We ran r²SCAN on a H–Mg defect pair (H<sub>i</sub>–Mg<sub>B</sub>) in BN (boron nitride) in F-43m (charge 0, nearly C3v symmetry) and found that its H–N bond length at the defect is 0.989 angstrom, its H...N separation between the hydrogen of the defect and the closest acceptor it points towards is 1.713 angstrom and its total magnetic moment (spin contribution) is 0 μB.